Computed values

According to r²SCAN, Li4Sm3Sn4 (Immm) (remark: 4f levels left out) has a calculated band gap of 0.00 eV.

At the r2SCAN+rVV10 level, HgMnBr4 (R-3m) shows a formation energy from the elements of -0.86 eV atom⁻¹.

According to r2SCAN+U, KCoIO6 (Ama2) has a mass per unit volume of 4.10 g/cm3 and a formation energy with respect to competing phases of 18 meV per atom.

According to HSE06, nickel trifluoride (P312) has a bandgap calculated with the HSE06 hybrid functional of 2.62 eV.

According to vdW-DF3-opt2, Ba2N (R-3m) has a calculated band gap of 0.00 eV.

At the r²SCAN level, rhodium monotelluride (P63/mmc) shows a magnetic moment of 0.00 μB/atom.

At the GGA-PBE level, cesium hexachloroniobate(V) (P6322) shows a calculated band gap of 2.48 eV.

In experiments on Te2Br (phase not stated), the formation enthalpy is -48.22 kJ/mol (298.15 K, e.m.f.). At the r2SCAN+rVV10 level, ditellurium bromide (C2/m) shows a formation energy from the elements of -0.16 eV atom⁻¹.

According to r2SCANh, LiBeSb (P63mc) has a calculated direct gap Eg^dir of 1.86 eV, a mass per unit volume of 4.53 g/cm3 and a formation energy with respect to competing phases of 15 meV per atom.

At the r2SCAN+U level, LiFe2AsO6 (Pmn21) shows a calculated band gap of 2.69 eV.

At the PBEsol+DMFT at 600 K, paramagnetic level, TlCrCl3 (C2/c) (double counting: following, kelvin: 600) shows a max. long-lived local moment mz (DMFT, PM phase) of 3.9 μ_B and a maximum instantaneous local moment along a single axis (DMFT) of 3.98 μ_B.

At the r²SCAN level, TiFe4Co5 (P4/m) shows a volume per atom of 11.8 Å3/atom.